First-principles data

r2SCAN run on Au3GeS4 (space group Pmn21) finished: density of states within about 0.4 eV of the Fermi energy = 0.467 states/eV per atom
PET-OMAD-S (machine-learned potential) run on monoclinic Zr-Ta-V compound ZrTaV4 (space group Cm) finished: formation energy from the elements = -0.01 eV per atom
HSE06 run on tetragonal U-Rh-Ga compound URhGa5 (space group P4/mmm) finished: density of states within about 0.2 eV of the Fermi energy = 0.433 states/eV per atom
HSE06 run on Mg3TaO4 (space group Cmmm) finished: density of states within about 0.2 eV of the Fermi energy = 0.165 states/eV per atom